Calculated properties

r2SCAN meta-GGA run on CdZn2STe2(11-20) surface (space group P3m1, trigonal), 6.4 Å film finished: electron affinity = 3.5 eV
PET-OMat-S (machine-learned potential) run on Ti6Ta2Mo (space group P-3, trigonal) finished: shear modulus (Hill average) = 36.37 GPa, Young's modulus (Hill average) = 99.73 GPa, elastic constant C11 = 183.2 GPa, elastic constant C12 = 113.3 GPa, elastic constant C13 = 89.78 GPa, elastic constant C33 = 208.7 GPa
DFT (PBEsol) run on RhCu3Al6(11-20) surface (space group P3m1, trigonal), 6.2 Å film finished: work function = 4.7 eV
rVV10 run on HfTaTi2Se8 (space group Cm, monoclinic), 2D form, 2 layers finished: work function = 5.2 eV
r²SCAN+rVV10 run on CaGe2P2 (space group R-3m, rhombohedral), 2D form, 2 layers finished: mean distance to the nearest neighbour = 2.564 Å, height between the outermost atoms = 14.43 Å, mean spacing of the layers = 8.204 Å
r²SCAN+D3(BJ)-ATM run on ordered Cs0.5Rb0.5C (space group Pnma, orthorhombic), V_Cs⁰, 32-atom cell finished: calculated widest gap near the Fermi level = 3.780 eV, calculated gap between filled and empty levels = 0.000 eV
DFT (PBEsol) run on Ta3W2C5(001) surface (space group Immm, orthorhombic), 15.5 Å film finished: surface energy = 2.8 J/m2
r²SCAN+rVV10 run on LaRuCo2 (space group R3m, rhombohedral) finished: density of states within about 0.2 eV of the Fermi level = 0.867 states/eV per atom, mean Fermi velocity = 2.552 10⁵ m/s, spin polarisation near the Fermi level = -18.64 %, largest spin moment on one atom = 1.690 μB
DFT-LDA run on Zr3TiCo2Ni2Ge4 (space group Pm, monoclinic) finished: calculated band gap = 0.0 eV
r2SCAN meta-GGA run on Li2SrPH (space group Cmcm, orthorhombic) finished: calculated band gap = 1.8 eV
DFT (PBEsol) run on Li2NiIn(110) surface (space group F-43m, cubic), 10.8 Å film finished: density of states within about 0.2 eV of the Fermi level = 0.473 states/eV per atom
r2SCAN meta-GGA run on Ag4Cu (space group P4/mmm) finished: density of states within about 0.4 eV of the Fermi level = 0.265 states/eV per atom
DFT-LDA run on A15 V3Co, Pb_V, 1 in 24 finished: density of states within about 0.4 eV of the Fermi level = 1.071 states/eV per atom
HSE06 hybrid DFT run on YPtSn (space group P-62m), (10-10) surface, 19.3 Å film finished: calculated band gap = 0.0 eV
r²SCAN+rVV10 run on LiSc2NbO6 (space group R3, rhombohedral), Pb_Li, 1 in 4 finished: net spin moment of the cell = 1 μB, largest spin moment on one atom = 0.399 μB
r2SCAN meta-GGA run on ordered Si0.5Ge0.375Sn0.125 (space group C2, monoclinic) finished: lattice constant a = 8.029 Å, lattice constant b = 11.35 Å, lattice constant c = 3.998 Å
DFT-LDA run on WMoS3Se (space group P-1), Sb substituting for Mo, 1 in 4 (remark: doubtful) finished: net spin moment of the cell = 0.000 μB, largest spin moment on one atom = 0.000 μB
DFT (PBEsol) run on Ga2GeO5 (space group Pnnm, orthorhombic), Be_Ga (6-fold site), 1 in 8 finished: net spin moment of the cell = 1 μB, largest spin moment on one atom = 0.517 μB
r²SCAN+SOC run on Zr6RuTe2 (space group P31m, trigonal) finished: density of states within about 0.4 eV of the Fermi level = 0.734 states/eV per atom
WC run on TmPtSb (space group F-43m, cubic) finished: magnetic moment = 0.5 μB/atom
HSE06 hybrid DFT run on La3SbO3 (space group P-1), Si substituting for Sb, 1 in 4 (remark: doubtful) finished: calculated widest gap near the Fermi level = 0.726 eV, net spin moment of the cell = 0.000 μB, largest spin moment on one atom = 0.000 μB
MACE-MPA-0 (machine-learned potential) run on ordered Hf2.5Zr1.5N (space group C2/c, monoclinic), V_Zr⁰ (13-fold site), 40-atom cell, from the pure elements finished: formation energy = 2.5 eV
HSE06 hybrid DFT run on Nb2Sn (space group I4/mmm, tetragonal) finished: calculated band gap = 0.0 eV
HSE06 hybrid DFT run on TiMo5Al2 (space group R-3m, rhombohedral), Ga_Al, 1 in 8 finished: density of states within about 0.4 eV of the Fermi level = 0.861 states/eV per atom
HSE06 hybrid DFT run on Hf4NbN4 (space group I4/m, tetragonal), V_Nb⁰, 36-atom cell, from the pure elements (remark: doubtful: it includes the strain energy of another functional's geometry) finished: formation energy = 2.0 eV
r2SCAN meta-GGA run on Hf2Si (space group I4/mcm, tetragonal), Ru_Hf, 1 in 16 finished: lattice constant a = 6.468 Å, lattice constant c = 5.193 Å, mean distance from the doped site to its 15 nearest neighbours = 3.116 Å, change in volume per atom = -2.307 %
r²SCAN+SOC run on Zr2Zn3In3 (space group Pmmm, orthorhombic), Hf_Zr, 1 in 8 (remark: doubtful: it includes the strain energy of another functional's geometry) finished: substitution energy = 0.5 eV
r2SCAN meta-GGA run on ordered InP0.75Sb0.25 (space group P1, triclinic), Se_Sb (site 1 of 2), 1 in 4 finished: lattice constant a = 4.270 Å, lattice constant b = 7.462 Å, lattice constant c = 14.61 Å, mean distance from the doped site to its 4 nearest neighbours = 2.735 Å, change in volume per atom = -0.382 %
HSE06 hybrid DFT run on Ni3Cu(110) surface (space group P4/mmm, tetragonal), 8.7 Å film (remark: doubtful: the run may have ended in a false, metastable or unconverged electronic or spin state) finished: work function = 4.3 eV
r²SCAN+D3(BJ) run on HfPtSe3Te (space group P1) finished: volume = 25 Å³/atom
AM05 run on 15R-SiC (space group R3m), Pt substituting for Si (site 4 of 5), 1 in 35 (remark: doubtful: the moment doesn't fit the electron count, so bands are partly filled on this k-mesh) finished: net spin moment of the cell = 1.567 μB, largest spin moment on one atom = 0.462 μB
HSE06 hybrid DFT run on M-fergusonite LuNbO4(010) surface, 10.8 Å film finished: calculated smallest direct gap = 5.108 eV